Relaxed structures from a DFT study of the reaction SiH3N(CH3)2* → N(CH3)2* + SiH3* on Si-terminated CoSi2(111) precovered with 3.6 N(CH3)2 per nm²

They can include metastable forms and reference structures, such as a clean host or a free molecule. Learned potentials proposed many of the starting structures, and made any amorphous part.

A slab (C8Co36H24N4Si72), relaxed in rev-vdW-DF2 with the first 54 atoms held:
144
Lattice="11.3475 0 0 -5.6737 9.8272 0 0 0 30" pbc="T T F"
Si 0 2.184 6
Si 3.783 2.184 6
Si 7.565 2.184 6
Si -1.891 5.46 6
Si 1.891 5.46 6
Si 5.674 5.46 6
Si -3.782 8.735 6
Si 0 8.735 6
Si 3.783 8.735 6
Co 1.891 1.092 6.772
Co 5.674 1.092 6.772
Co 9.456 1.092 6.772
Co 0 4.368 6.772
Co 3.783 4.368 6.772
Co 7.565 4.368 6.772
Co -1.891 7.643 6.772
Co 1.891 7.643 6.772
Co 5.674 7.643 6.772
Si 0 0 7.544
Si 3.783 0 7.544
Si 7.565 0 7.544
Si -1.891 3.276 7.544
Si 1.891 3.276 7.544
Si 5.674 3.276 7.544
Si -3.783 6.552 7.544
Si 0 6.552 7.544
Si 3.783 6.552 7.544
Si 1.891 1.092 9.088
Si 5.674 1.092 9.088
Si 9.456 1.092 9.088
Si 0 4.368 9.088
Si 3.783 4.368 9.088
Si 7.565 4.368 9.088
Si -1.891 7.643 9.088
Si 1.891 7.643 9.088
Si 5.674 7.643 9.088
Co 0 0 9.861
Co 3.783 0 9.861
Co 7.565 0 9.861
Co -1.891 3.276 9.861
Co 1.891 3.276 9.861
Co 5.674 3.276 9.861
Co -3.783 6.552 9.861
Co 0 6.552 9.861
Co 3.783 6.552 9.861
Si 0 2.184 10.633
Si 3.783 2.184 10.633
Si 7.565 2.184 10.633
Si -1.891 5.46 10.633
Si 1.891 5.46 10.633
Si 5.674 5.46 10.633
Si -3.782 8.735 10.633
Si 0 8.735 10.633
Si 3.783 8.735 10.633
Si -1.852 3.249 12.189
Si 1.923 3.247 12.199
Si 5.683 3.235 12.197
Si -3.75 6.548 12.185
Si 3.803 6.533 12.174
Si 0.025 6.556 12.18
Si -5.642 9.824 12.174
Si -1.863 9.822 12.186
Si 1.913 9.815 12.186
Co -1.86 5.447 12.943
Co 1.912 5.449 12.931
Co 5.692 5.437 12.902
Co -3.76 8.745 12.944
Co 3.809 8.721 12.904
Co 3.798 2.149 13
Co 0.047 2.157 12.988
Co 7.58 2.162 12.953
Co 0.021 8.755 12.97
Si 7.583 4.356 13.643
Si 5.69 7.631 13.645
Si 9.477 1.075 13.673
Si 0.019 4.358 13.683
Si 3.793 4.355 13.686
Si -1.871 7.64 13.671
Si 1.901 7.631 13.663
Si 1.917 1.069 13.807
Si 5.699 1.093 13.802
Si 5.673 5.452 15.183
Si -3.81 8.715 15.236
Si 3.768 8.688 15.175
Si 0.046 2.117 15.313
Si 3.782 2.112 15.318
Si 7.598 2.165 15.281
Si 1.884 5.444 15.251
Si -1.844 5.461 15.286
Si 0.019 8.749 15.294
Co 7.589 4.36 15.91
Co 5.653 7.617 15.934
Co -1.884 7.657 15.949
Co 9.49 1.066 15.955
Co -0.004 4.311 15.967
Co 3.792 4.343 15.983
Co 1.886 7.607 15.95
Co 1.945 1.016 16.228
Co 5.73 1.12 16.2
Si 7.554 6.522 16.538
Si 1.894 3.317 16.618
Si 5.713 3.376 16.585
Si 3.794 6.538 16.643
Si 2.003 9.766 16.601
Si 5.591 9.729 16.686
Si -1.89 3.296 16.845
Si -0.019 6.542 16.791
Si -1.827 9.752 16.767
N 0.99 0.366 18.077
N 4.854 0.647 18.125
H 3.616 2.366 18.343
H -3.725 8.31 18.313
H 0.016 2.202 18.365
H 7.399 2.167 18.358
H 0.35 8.743 18.501
N 9.192 3.243 18.592
N -0.069 6.503 18.55
H 1.923 5.86 18.752
C 4.298 1.742 18.932
H -2.13 6.163 18.918
C -4.122 9.13 18.92
C 0.511 1.43 18.955
C 0.028 9.66 19.007
C 8.04 2.575 19.15
H -0.421 4.242 19.216
H -1.625 7.836 19.156
H 6.59 0.406 19.312
H 5.112 2.378 19.319
C -1.299 6.793 19.276
C 1.123 6.311 19.358
H 1.352 1.883 19.508
H -3.314 9.541 19.547
C -1.299 3.747 19.643
H -4.905 8.72 19.585
H -0.211 1.019 19.685
H 3.747 1.329 19.797
H 8.353 1.737 19.808
H 7.431 3.275 19.759
H 1.518 7.261 19.773
H -0.526 9.391 19.924
H 0.917 5.636 20.209
H -0.97 2.93 20.315
H -1.847 4.466 20.278
H -1.151 6.603 20.351
